Calculated properties

crystal & space group & method & result \\
\hline
CuPt-ordered AsIn₂Sb & - & r2SCAN+rVV10 & density 5.64 g cm⁻³; energy relative to competing phases 27 meV atom⁻¹; crystal binding energy relative to isolated atoms 3.04 eV per atom; total density of states (TDOS) at EF 0.01 per eV per atom \\
BiCaF₆ & R3̄ & r2SCAN & density 4.25 g cm⁻³; crystal binding energy relative to isolated atoms 4.12 eV per atom \\
NaLuF4 & P3 & r2SCAN & density 6.56 g cm⁻³; energy relative to competing phases -41 meV atom⁻¹; crystal binding energy relative to isolated atoms 5.44 eV per atom \\
AuF₆Ni & R3̄ & r2SCAN+U & density 6.12 g cm⁻³; energy relative to competing phases 6 meV atom⁻¹ \\